Simulation summary

crystal  symmetry  functional  softest optical mode frequency at q = 0 (negative if unstable) [cm-1]
BaMgZnGa2 intermetallic  I-4m2, No. 119  MACE-MPA-0 (machine-learned potential)  68.99
LaPdGa3  I4mm  DFT-PBEsol  71.34